Calculated properties

crystal, space group, system, functional, remark, defect formation enthalpy ΔH_f [eV]
Ti3Ag3S8, R-3m, "neutral Ti interstitial, 28-atom cell, from the pure elements", HSE06, doubtful: it includes the strain energy of another functional's geometry, -3.32
cubic Laves phase Fe2Zr, -, "neutral V(Fe) center, 24-atom cell, Fe-rich", r²SCAN, -, 3.05
ordered Cd0.375Zn0.625Te, "R3m, rhombohedral", "neutral V(Te) center (site 2 of 8), 48-atom cell, from the pure elements", PBEsol, -, 2.73
B6Ba, "Pm-3m, cubic", "neutral V(B) center, 28-atom cell, B-rich", PBEsol, -, 4.60
IrMgRhTi, "F-43m, cubic", "neutral Rh(Mg) center, 32-atom cell, from the pure elements", PBEsol, -, 1.98
Cl2O4Sr, -, "neutral V(Sr) center in a sheet, 28-atom cell, from the pure elements", HSE06, doubtful: it includes the strain energy of another functional's geometry, 8.33
Ba5LaO6, C2/m, "neutral O vacancy (site 2 of 2), 36-atom cell, from the pure elements", BEEF-vdW, doubtful: it includes the strain energy of another functional's geometry, 6.54
VW7, "P4/mmm, tetragonal", "neutral H(i) center, 32-atom cell, V-rich", BEEF-vdW, doubtful: it includes the strain energy of another functional's geometry, 0.81
Si2Sn, "P2/m, monoclinic", "neutral V(Si) center (site 4 of 4), 24-atom cell, Si-rich", PBEsol, doubtful, 1.05
ordered ZrBr1.5Cl1.5, "P-62m, hexagonal", "neutral V(Zr) center, 24-atom cell, from the pure elements", r2SCAN+D3(BJ), -, 1.66
Ga3BN3P, P3m1, "neutral B-on-P antisite, 32-atom cell, from the pure elements", r²SCAN, doubtful, 3.14
IrNb2Ta, "P4_2/mmc, tetragonal", "neutral N(i) center, 32-atom cell, from the pure elements", r2SCAN+D3(BJ), doubtful: this method may have relaxed the cell to another structure than the given one, 0.23
Al3P2As, Pm, "neutral Li interstitial, 48-atom cell, from the pure elements", SCAN, doubtful: it includes the strain energy of another functional's geometry, 0.29
As4Cd5Rb2, "Cmcm, orthorhombic", "neutral V(Cd) center (site 2 of 3), 44-atom cell, from the pure elements", LDA, doubtful: it includes the strain energy of another functional's geometry, 1.32
CdSn5Te6, C2/m, "neutral H interstitial, 36-atom cell, from the pure elements", r²SCAN, -, 1.10
As2BaPt2, "I4/mmm, tetragonal", "neutral V(Ba) center, 25-atom cell, from the pure elements", r2SCAN+SOC, doubtful: it includes the strain energy of another functional's geometry, 4.19
YZr11, "P6/mmm, hexagonal", "neutral V(Zr) center (next to 11 Zr), 36-atom cell, Zr-rich", HSE06, doubtful: it includes the strain energy of another functional's geometry, 1.18
Ca2Cu4LaSi4, "Immm, orthorhombic", "neutral V(Cu) center (4-fold site), 33-atom cell, from the pure elements", SevenNet-l3i5 (machine-learned potential), -, 1.10
GaIn2Mg7, "P3m1, trigonal", "neutral V(Mg) center (next to 3 Ga, 3 In and 8 Mg), 40-atom cell, from the pure elements", r²SCAN, -, -0.08
Cu2LuO4, "I4_1/a, tetragonal", "neutral F(i) center, 28-atom cell, from the pure elements", PBEsol, doubtful, 0.26
HfGeSi2O8, Immm, "neutral Si-on-Hf antisite, 48-atom cell, from the pure elements", AM05, doubtful: it includes the strain energy of another functional's geometry, 1.60
Ta13W3, "Amm2, orthorhombic", "neutral V(Ta) center (site 2 of 7), 32-atom cell, Ta-rich", r²SCAN, -, 3.26
BiSb5Se6Te3, "P1, triclinic", "neutral Bi(i) center, 30-atom cell, from the pure elements", r2SCAN+D3(BJ), doubtful, 1.97
MgO6Zn5, "Pm, monoclinic", "neutral F(i) center, 24-atom cell, from the pure elements", r²SCAN, -, -0.21
Al9Ni2Sr, "P6/mmm, hexagonal", "neutral V(Al) center (2-fold site), 24-atom cell, from the pure elements", PBEsol, -, 1.00
CdHgTe8Zn6, "Cm, monoclinic", "neutral V(Te) center (site 2 of 8), 32-atom cell, from the pure elements", r2SCAN+D3(BJ)-ATM, -, 3.33
Cu2Rh3Y, "P6/mmm, hexagonal", "neutral O(i) center, 36-atom cell, from the pure elements", HSE06, doubtful: it includes the strain energy of another functional's geometry, -1.81
InGa4Al2As7, R3m, "neutral As vacancy (site 2 of 7), 42-atom cell, from the pure elements", r²SCAN, -, 4.43
BrCoTe, "C2/m, monoclinic", "neutral Co(Te) center, 36-atom cell, from the pure elements", r²SCAN, doubtful: it includes the strain energy of another functional's geometry, 2.65
Br2Cs2I4Nb, "I4/mmm, tetragonal", "neutral V(Nb) center, 36-atom cell, from the pure elements", PET-OMAD-S (machine-learned potential), -, 3.68
GaMgPd2, "P4/mmm, tetragonal", "neutral Ga(Mg) center, 32-atom cell, from the pure elements", r2SCAN+rVV10, -, 0.34
CoV15, "Cmmm, orthorhombic", "neutral v(V) center (site 2 of 7), 32-atom cell, Co-rich", LDA, doubtful: it includes the strain energy of another functional's geometry, 3.24